{"formula": "orthorhombic NiPt₄RuSi₄", "sg": "#38", "xc": "r2SCAN meta-GGA", "density of states within about 0.2 eV of the Fermi energy [states/eV per atom]": 0.456}
{"formula": "trigonal Al₂Fe₃Si", "sg": "#164", "case": "+2% biaxial strain in the (0001) plane", "xc": "r2SCAN+SOC", "remark": "doubtful", "density of states within about 0.2 eV of the Fermi energy [states/eV per atom]": 0.800, "highest spin magnetic moment among all atomic sites [μ_B]": 0.882, "largest magnitude of the atomic orbital moment μ_L [μ_B]": 0.037}
{"formula": "monoclinic NiPdGe₂", "sg": "#11", "case": "at 3 GPa", "xc": "r2SCAN meta-GGA", "density of states within about 0.2 eV of the Fermi energy [states/eV per atom]": 0.316}
{"formula": "BaEuIrZn6", "sg": "P3m1", "xc": "HISS", "density of states within about 0.2 eV of the Fermi energy [states/eV per atom]": 0.396, "electron spin polarization in an energy window around E_F [%]": 4.68, "highest spin magnetic moment among all atomic sites [μ_B]": 7.012}
{"formula": "orthorhombic In₃ScMg₂", "sg": "#65", "xc": "SG4", "density of states within about 0.2 eV of the Fermi energy [states/eV per atom]": 0.452}
{"formula": "Ru2Si", "sg": "P-62m", "xc": "TM", "density of states within about 0.2 eV of the Fermi energy [states/eV per atom]": 1.273}
{"formula": "OsF6", "sg": "P-31m", "xc": "EV93", "density of states within about 0.2 eV of the Fermi energy [states/eV per atom]": 0.887, "electron spin polarization in an energy window around E_F [%]": 100, "highest spin magnetic moment among all atomic sites [μ_B]": 1.501}
{"formula": "rhombohedral ZnRu₄Ta₃", "sg": "#166", "xc": "r2SCAN meta-GGA", "density of states within about 0.2 eV of the Fermi energy [states/eV per atom]": 0.523, "VRH shear modulus G [GPa]": 109.4, "aggregate Young's modulus Y (VRH) [GPa]": 287.7, "C11 [GPa]": 411.2, "C12 [GPa]": 179.8, "C13 [GPa]": 182.7}